Simulation summary

Within r2SCAN+rVV10//rev-vdW-DF2, the reaction AlH3(N(CH3)3)* → AlH3* + N(CH3)3* on Al-terminated θ-CuAl2(001) precovered with 1.1 dmap per nm² (1.83 nm² cell, dmap: 1-dimethylamino-2-propoxide) (remark: the same calculation in rev-vdW-DF2 missed its lab check on clean surfaces' barriers; the surface itself rearranges; no saddle was found on the path) is found to have an Ea along the proposed path (from the adsorbed reactant) of 0.76 eV and a highest energy on the proposed pathway, relative to the vapour-phase reactant of -1.01 eV.
Within r2SCAN+rVV10//rev-vdW-DF2, Al(C2H5)3* → Al(C2H5)2* + C2H5* on the Al/Ni-terminated NiAl(110) surface with 12.8 preadsorbed Al atoms/nm² (simulation cell of 0.94 nm² in the surface plane) (remark: the same calculation in rev-vdW-DF2 missed its lab check on clean surfaces' barriers; an adsorbed state may be short-lived; no saddle, as the path falls straight to the products) is found to have an Ea along the proposed path (from the adsorbed reactant) of 0.02 eV.
the process Ti(NH)Br4(a) → Ti(HBr)NBr3(a) at the N/Ti-terminated TiN(100) surface was studied in RPBE//rev-vdW-DF2 (remark: no saddle was found on the path; the top lies below the separated reactants or products), where its Ea along the proposed path (from the adsorbed reactant) equals 1.31 eV.
the reaction SiN(C(CH3)(NCH3))(CH3)* → Me-amd* + Si* on Co/Si-terminated CoSi(100) (Me-amd: N,N'-dimethylacetamidinate) was studied in optB88-vdW//rev-vdW-DF2 (remark: the same calculation in rev-vdW-DF2 missed its lab check; no saddle, as the path falls straight to the products), where its Ea along the proposed path (from the adsorbed reactant) equals 0.07 eV.
the dissociation of adsorbed Al(CH3CH(CH2)CH3)2(Cp) into adsorbed Al(CH3CH(CH2)CH3)2 and adsorbed Cp on Al/Rh-terminated RhAl(110) was studied in rev-vdW-DF2 (remark: this method missed its lab check; no saddle was found on the path), where its Ea along the proposed path (from the adsorbed reactant) equals 0.00 eV and its highest energy on the proposed pathway, relative to the vapour-phase reactant equals -2.57 eV.
the surface dissociation step Al(C2H5)3Br* + * → Al(C2H5)3* + Br* on Al/Sc-terminated Al3Sc(111) was studied in rev-vdW-DF2 (remark: this method missed its lab check; no saddle was found on the path), where its Ea along the proposed path (from the adsorbed reactant) equals 0.02 eV.
the reaction MoO2Br2* → MoOBr2* + O* on Mo(110) precovered with 10.7 NH per nm² (1.12 nm² cell) was studied in r2SCAN+rVV10//rev-vdW-DF2 (remark: the same calculation in rev-vdW-DF2 missed its lab check on clean surfaces' barriers; the layer rearranges into a higher form than its reference, and a lower one may exist; no saddle, and the path may rise further), where its Ea along the proposed path (from the adsorbed reactant) equals 0.38 eV and its highest energy on the proposed pathway, relative to the vapour-phase reactant equals -2.89 eV.
Within optB88-vdW//rev-vdW-DF2, the surface reaction RhCl(PF3)2_ads → Rh(PF3)2_ads + Cl_ads on Rh(111) with 10.2 × 10¹⁴ cm⁻² of preadsorbed Si (simulation cell of 1.57 nm² in the surface plane) (remark: the same calculation in rev-vdW-DF2 missed its lab check on clean surfaces' barriers; an adsorbed state may be short-lived; it may split as it lands; no saddle, as the path falls straight to the products) is found to have an Ea along the proposed path (from the adsorbed reactant) of 0.23 eV.
Within r2SCAN+rVV10//rev-vdW-DF2, the dissociation of adsorbed SiClI2 into adsorbed SiI2 and Cl on Si/Ti-terminated C54 TiSi2(131) (a < b < c setting) (remark: the same calculation in rev-vdW-DF2 missed its lab check; no saddle, and the path may rise further) is found to have an Ea along the proposed path (from the adsorbed reactant) of 0.08 eV.
Within RPBE//rev-vdW-DF2, the reaction MoOI2* → MoOI* + I* on Si-terminated tetragonal MoSi2(112) (remark: the surface itself rearranges; no saddle, as the path falls straight to the products; the top lies below the separated reactants or products) is found to have an Ea along the proposed path (from the adsorbed reactant) of -0.28 eV.
Within optB88-vdW//rev-vdW-DF2, scission of AlH2* into AlH* and H* on γ-TiAl(110) terminated by Al (remark: the same calculation in rev-vdW-DF2 missed its lab check; no saddle was found on the path) is found to have an Ea along the proposed path (from the adsorbed reactant) of 0.06 eV.
Al(CH3)Cl2* dissociation into AlCl2* and CH3* on W(110) was studied in rev-vdW-DF2 (remark: this method missed its lab check; no saddle, as the path falls straight to the products), where its Ea along the proposed path (from the adsorbed reactant) equals 0.31 eV and its highest energy on the proposed pathway, relative to the vapour-phase reactant equals -2.08 eV.
the reaction Ni(CH3CH(CH3)NCHCHNC(CH3)CH3)(iPr-dad)* → Ni(iPr-dad)* + CH3CH(CH3)NCHCHNC(CH3)CH3* on Ni/Si-terminated NiSi(111) (iPr-dad: 1,4-diisopropyl-1,4-diazabutadiene) was studied in rev-vdW-DF2 (remark: this method missed its lab check; close to its periodic image, so may depend on the cell's size; the barrier may be far too high, as the path may not begin at the reactant's lowest pose; no saddle was found on the path), where its Ea along the proposed path (from the adsorbed reactant) equals 0.79 eV.
the splitting of surface-bound AlH3(N(CH3)3) into surface-bound AlH3 and N(CH3)3 fragments on the (111) face of nickel was studied in rev-vdW-DF2 (remark: this method missed its lab check; it probably has a faster way to split; no saddle, and the path may rise further), where its Ea along the proposed path (from the adsorbed reactant) equals 1.55 eV and its highest energy on the proposed pathway, relative to the vapour-phase reactant equals -1.38 eV.
Within rev-vdW-DF2, the Ir(C2H4)_ads → Ir_ads + C2H4_ads step on the Al/Ir-terminated IrAl(110) surface (remark: this method missed its lab check; no saddle was found on the path) is found to have an Ea along the proposed path (from the adsorbed reactant) of 1.11 eV.
the surface reaction IrF6_ads → IrF5_ads + F_ads on Ir(111) with 11.6 × 10¹⁴ cm⁻² of preadsorbed Al (simulation cell of 1.03 nm² in the surface plane) was studied in optB88-vdW//rev-vdW-DF2 (remark: the same calculation in rev-vdW-DF2 missed its lab check on clean surfaces' barriers; the surface itself rearranges; an adsorbed state may be short-lived; it may split as it lands; the search may have missed a lower arrangement of the layer; no saddle was found on the path; further bonds break past the saddle), where its Ea along the proposed path (from the adsorbed reactant) equals 0.00 eV.
the formation of Al(CH3CH(CH2)CH3)* and CH3* from Al(CH3CH(CH2)CH3)(CH3)* on the Al3Ta(110) surface terminated by aluminum was studied in rev-vdW-DF2 (remark: this method missed its lab check; no saddle, as the path falls straight to the products; the top lies below the separated reactants or products), where its Ea along the proposed path (from the adsorbed reactant) equals 0.15 eV.
Within r2SCAN+rVV10//rev-vdW-DF2, splitting of chemisorbed SiH2I into adsorbed SiH2 and an iodine adatom on Si-terminated NiSi2(111) (remark: the same calculation in rev-vdW-DF2 missed its lab check; no saddle, as the path falls straight to the products) is found to have an Ea along the proposed path (from the adsorbed reactant) of 0.52 eV.
Within r2SCAN+rVV10//rev-vdW-DF2, the reaction Ru(tmm)(CO)3* → Ru(CO)3* + tmm* on Ru(10-15) (tmm: trimethylenemethane) (remark: the same calculation in rev-vdW-DF2 missed its lab check; an earlier saddle may be higher; it probably has a faster way to split; no saddle was found on the path) is found to have an Ea along the proposed path (from the adsorbed reactant) of 0.26 eV and a highest energy on the proposed pathway, relative to the vapour-phase reactant of -5.17 eV.
*WO2I2 → *WOI2 + *O on t-WSi2(112) (tetragonal phase, Si-terminated) was studied in r2SCAN+rVV10//rev-vdW-DF2 (remark: the same calculation in rev-vdW-DF2 missed its lab check; the surface itself rearranges; an earlier saddle may be higher; no saddle was found on the path), where its Ea along the proposed path (from the adsorbed reactant) equals 0.37 eV and its highest energy on the proposed pathway, relative to the vapour-phase reactant equals -3.10 eV.
Within rev-vdW-DF2, the reaction Ti(CH3)Cl2* → Ti(CH3)Cl* + Cl* on Al-terminated Al3Ti(110) (remark: this method missed its lab check; no saddle was found on the path) is found to have an Ea along the proposed path (from the adsorbed reactant) of 0.39 eV.
the reaction SiFI3* → SiFI2* + I* on Si-terminated MnP-type RhSi(011) (axes b < a < c) was studied in r2SCAN+rVV10//rev-vdW-DF2 (remark: the same calculation in rev-vdW-DF2 missed its lab check; no saddle, as the path falls straight to the products), where its Ea along the proposed path (from the adsorbed reactant) equals 0.03 eV and its highest energy on the proposed pathway, relative to the vapour-phase reactant equals -0.89 eV.
Ta(CH3)(a) → Ta(a) + CH3(a) on the TaSi2(10-12) surface terminated by Si was studied in rev-vdW-DF2 (remark: this method missed its lab check; an earlier saddle may be higher; no saddle, and the path may rise further; the top lies below the separated reactants or products), where its Ea along the proposed path (from the adsorbed reactant) equals 0.42 eV.
the reaction Ti(C6H6)* → Ti* + C6H6* on Si-terminated TiSi(210) (axes b < c < a) was studied in r2SCAN+rVV10//rev-vdW-DF2 (remark: the same calculation in rev-vdW-DF2 missed its lab check; no saddle was found on the path), where its Ea along the proposed path (from the adsorbed reactant) equals 1.74 eV.
Within RPBE//rev-vdW-DF2, Ru(CH3)Cl(CO)3(ads) → RuCl(CO)3(ads) + CH3(ads) on RuAl(100) with Al termination (remark: no saddle, as the path falls straight to the products) is found to have an Ea along the proposed path (from the adsorbed reactant) of 0.29 eV.
the splitting of surface-bound SiH3N(C(CH3)(NCH3))(CH3) into surface-bound SiH2N(C(CH3)(NCH3))(CH3) and one hydrogen adatom on the CsCl-type RuSi(110) face terminated by both ruthenium and silicon was studied in optB88-vdW//rev-vdW-DF2 (remark: the same calculation in rev-vdW-DF2 missed its lab check; it probably has a faster way to split; no saddle was found on the path), where its Ea along the proposed path (from the adsorbed reactant) equals 0.50 eV and its highest energy on the proposed pathway, relative to the vapour-phase reactant equals -1.72 eV.
the surface dissociation step CHOH* + * → COH* + H* on Al/Co-terminated CoAl(110) was studied in rev-vdW-DF2 (remark: this method missed its lab check; no saddle, as the path falls straight to the products; the top lies below the separated reactants or products), where its Ea along the proposed path (from the adsorbed reactant) equals -0.08 eV.
Within r2SCAN+rVV10//rev-vdW-DF2, the reaction Ta((CH3)3CN)N* → TaN* + (CH3)3CN* on N-terminated ε-TaN(10-11) (remark: the same calculation in rev-vdW-DF2 missed its lab check; no saddle, and the path may rise further) is found to have an Ea along the proposed path (from the adsorbed reactant) of 1.31 eV.
the reaction Co(CO)4* → Co(CO)3* + CO* on Si-terminated CoSi2(111) precovered with 3.6 CO per nm² (simulation cell of 1.12 nm² in the surface plane) was studied in optB88-vdW//rev-vdW-DF2 (remark: the same calculation in rev-vdW-DF2 missed its lab check on clean surfaces' barriers; the barrier may be far too high, as the top wasn't joined to the reactant; no saddle, as the path falls straight to the products), where its Ea along the proposed path (from the adsorbed reactant) equals 0.19 eV and its highest energy on the proposed pathway, relative to the vapour-phase reactant equals -1.52 eV.
Within r2SCAN+rVV10//rev-vdW-DF2, the dissociation step c-CH(SiI)CHCHCHCH(ad) → c-C5H5(ad) + SiI(ad) on the Si-terminated (011) facet of IrSi (axis convention b < a < c) (remark: the same calculation in rev-vdW-DF2 missed its lab check; no saddle, as the path falls straight to the products; further bonds break past the saddle; the top lies below the separated reactants or products) is found to have an Ea along the proposed path (from the adsorbed reactant) of 0.53 eV.